{"formula": "NiCl2(10-14) surface", "case": "ligand transfer Cl* + Ga(CH3)3 → CH3* + GaCl(CH3)2, which hands CH3 to a top Ni atom (originally bonded to 5 Cl), surface unit cell of 1.44 nm²", "xc": "rev-vdW-DF2//r²SCAN+rVV10", "remark": "not checked against measurements; its electronic state is in doubt; the product has a lower form", "ΔE (separated reactants → separated products) [eV]": 0.34, "desorption energy of the product molecule [eV]": 0.18}
{"formula": "amorphous Ga2O3", "case": "Ga atom (bonded to 4 O at 1.82 to 1.89 Å), defect-free, quenched sample 6", "xc": "HSE06 on r²SCAN geometries", "remark": "such values missed their lab check; a learned potential made the glass", "⁷¹Ga quadrupolar coupling constant C_Q [MHz]": 15.1}
{"formula": "unpassivated (110) face of rutile-structured SnO2", "case": "ordered monolayer of the alcohol C4H10O (R-OH → RO* + H*, R = butyl, H* on a surface anion)", "xc": "optB88-vdW on rev-vdW-DF2 geometries", "remark": "not checked against measurements; sensitive to the slab's thickness; a small difference, which magnifies errors", "differential reaction energy per molecule from 2.33 to 3.11 molecules/nm² (negative = favorable) [eV]": -1.8}
{"formula": "amorphous gallium-zinc oxide (2:1 Ga:Zn)", "case": "Zn atom (bonded to 4 O; 3.92 Å from the defect) at interstitial H (charge -1; as a hydroxyl; nearest metals Ga at 2.4 Å, Ga at 2.4 Å, Ga at 2.7 Å, Zn at 2.8 Å and Ga at 3.1 Å)", "xc": "r²SCAN", "remark": "not checked against measurements; a learned potential made the glass; metals trap two of the electrons; includes a lasting rearrangement of the glass; without the cell's charged background, about 0.2 eV higher per unit of positive charge; with the core hole its sign may differ", "Zn 1s XPS binding energy shift (initial-state approximation) referenced to the mean of all Zn sites in the defect-free film [eV]": 0.05, "initial-state chemical shift of the Zn 1s XPS binding energy from the same atom's defect-free value [eV]": -0.02}
{"formula": "silicon vacancy close to the interface between a SiO2 overlayer and 4H-SiC(11-20)", "case": "in 4H-SiC, 6.8 Å from interface 1, site coordinated by 4 C", "xc": "TASK", "remark": "one site in one model; a metastable level in HSE06; the defect moves or rebonds away from this site; the same calculation in HSE06 missed its lab check", "E_t − E_v (+1/-1), 4H-SiC [eV]": 1.40}
{"formula": "bare zinc-blende ZnS(110)", "case": "Mo atom (bonded to 2 O and 2 Cl, and to S of the surface) of intact adsorbed MoO2Cl2, adsorbed at a surface density of 0.82 × 10¹⁴ per cm²", "xc": "HSE06 ΔSCF on r²SCAN+rVV10 geometries", "remark": "not checked against measurements; less sure, as electrons probably drifted into a level that the hole pulls down; less sure for a transition metal in a compound", "Mo 3d5/2 CLS (reference: Mo bonded to 2 O and 2 Cl in MoO2Cl2 gas) [eV]": -1.98}
{"formula": "gas-phase protolysis TiCpCl3 + HI → TiCl3I + CpH", "xc": "PW6B95-D3(BJ)//ωB97X-D3(BJ)", "remark": "the same calculation in ωB97M-V missed its lab check on transition metals' reaction enthalpies", "298 K reaction enthalpy [kJ mol⁻¹]": 46.1}
{"formula": "Sb monomer at a close-packed step on Nb(110)", "xc": "transition-state theory on RPBE with PBEsol's prefactor", "remark": "the same calculation in r2SCAN+rVV10 missed its lab check on barriers; the slab's magnetism may be an artefact", "per-path rate constant for interlayer hopping down the step at 25 °C [s⁻¹]": 7.1e-05, "per-path rate constant for interlayer hopping down the step at 100 °C [s⁻¹]": 0.14, "per-path rate constant for interlayer hopping down the step at 250 °C [s⁻¹]": 840, "per-path rate constant for interlayer hopping down the step at 400 °C [s⁻¹]": 100000}
{"formula": "freestanding (111) film of orthorhombic TiO2 (brookite, space group Pbca) with a thickness of 4 cation layers", "case": "orientation given for a 9.2 × 5.4 × 5.1 Å bulk cell, each surface carrying 4 adsorbed H2O per 74 Å²", "xc": "r²SCAN+rVV10", "remark": "not checked against measurements; sensitive to the arrangement of H", "absolute electrostatic potential energy difference between the vacuum regions on either side of the slab [eV]": 0.00, "IP − IP_bare (each from the bulk valence band edge and averaged over both faces) [eV]": -0.88}
{"formula": "clean GaAs(110)", "case": "reaction GaCl3(g) → GaCl2* + Cl* (dissociative adsorption; GaCl2 goes to the Ga atom and Cl to the As atom) at two top atoms that face each other across a trough (bare Ga and bare As), 1.35 nm² cell", "xc": "transition-state theory on rev-vdW-DF2//r²SCAN+rVV10", "remark": "r2SCAN+rVV10 missed its lab check on barriers; a higher saddle may lie on the way", "log10 of the reaction rate per free site in s⁻¹ from the gas at 1 Torr and 550 °C": 1.1, "log10 of the reaction rate per free site in s⁻¹ from the gas at 1 Torr and 700 °C": 1.3, "log k (base 10, s⁻¹) referenced to the adsorbed state, T = 400 °C": -1.4, "log k (base 10, s⁻¹) referenced to the adsorbed state, T = 550 °C": 1.3, "log k (base 10, s⁻¹) referenced to the adsorbed state, T = 700 °C": 3.2}
{"formula": "zinc-blende gallium(III) phosphide", "sg": "#216", "case": "O on the P site adjacent to Zn on the Ga site, charge -1, spin 1/2, about Cs symmetry, nucleus: Ga with 4 P at 2.35 to 2.37 Å, 3.92 Å from the atom with the most spin, mean of 2 alike", "xc": "DD-PBE0 on HSE06 geometries", "remark": "this charge is never the stable one", "net unpaired spin inside the atomic Voronoi polyhedron [electrons]": 0.026}
{"formula": "gaseous P(SMe)3⁻", "case": "doublet, anion of: tris(methanethiolato)phosphine", "xc": "ωB97X-D3(BJ)", "minimum center–ligand bond length r(P–S) [Å]": 2.107, "maximum centre-to-ligand P–S distance [Å]": 2.779, "smallest angle subtended at phosphorus by two bonded sulfur atoms [degrees]": 99, "maximum S-P-S angle [degrees]": 104}
{"formula": "SiH2Br* → SiHBr* + H* on Si-terminated HfSi(210) (b < c < a)", "xc": "RPBE//rev-vdW-DF2", "activation energy from the adsorbed reactant [eV]": 0.37}
{"formula": "α-aluminium oxide", "case": "C on the Al site adjacent to La on the Al site, charge +2, spin 1/2, about C1 symmetry, nucleus: Al with 6 O at 1.80 to 1.98 Å, 1.85 Å from the atom with the most spin", "xc": "PBEsol on HSE06 geometries", "remark": "the isotropic part lacks core polarization", "²⁷Al Fermi contact coupling A_iso [MHz]": -17.2, "²⁷Al anisotropic hyperfine constant b (A∥ = a + 2b) [MHz]": -0.78}
{"formula": "hydroxyl-covered monoclinic ZrO2(-111) with a bridging OH density of 4.5 × 10¹⁴ cm⁻²", "case": "surface Zr atom (bonded to 6 O, and to O of the adsorbate; 1.3 Å below the adsorbate-free surface's top heavy atom) beside the adsorbed product of the step O-Hf(NMe2)3* + H2O → O-Hf(NMe2)2(OH)* + HNMe2 (earlier: Hf(NMe2)4 binds at O-H and loses NMe2 as HNMe2), adsorbed at a surface density of 0.75 × 10¹⁴ per cm²", "xc": "r²SCAN on r²SCAN+rVV10 geometries", "remark": "the product may have lower forms; less sure, as electrons probably drifted into a level that the hole pulls down", "Bader atomic charge q(Zr) in the core-hole final state, hole charge counted [e]": 2.72}
{"formula": "TiSi2", "sg": "Cmcm", "case": "Cl trapped at a vacancy of Si, the lowest of the inequivalent Si sites, Cl next to 4 Ti and 8 Si, including the vacancy's formation, Cl taken from Cl2 gas, removed Si referred to the pure element", "xc": "PBEsol on rescaled r²SCAN geometries", "remark": "not checked against measurements", "solution energy without ZPE correction [eV]": 2.26, "energy of dissolution (r2SCAN ZPVE included) [eV]": 2.28}